Simulation summary

- Pu4SeS3 (Pm-3m): GGA-PBEsol K0 85 GPa
- Cd10S2Te3Se5 (Pm): Stillinger-Weber (force field) K0 51 GPa
- PbSr5Te6 (P-31m, #162): N12 K0 34 GPa
- Pd3Te4 (C2/m, #12): GGA-PBEsol K0 90 GPa
- Ir3Mg2Zn6 (C2/m, #12): GGA-PBEsol K0 145 GPa
- Ca2Cs2PSb (P4mm, #99): r²SCAN K0 20 GPa
- CuRh3Y2 (R-3m, #166): HSE K0 144 GPa
- Ti4In2C (I41/amd): GGA-PBEsol K0 133 GPa
- AlCrFeHf (F-43m, #216): GGA-PBEsol K0 166 GPa
- Al2C3GaMn3Sc6 (C2/m, #12): PET-OMat-S (machine-learned potential) K0 128 GPa
- HgSe6Sn5 (C2/m, #12): GGA-PBEsol K0 57 GPa
- InPt3Rh (Cmcm, #63): MACE-MPA-0 (machine-learned potential) K0 194 GPa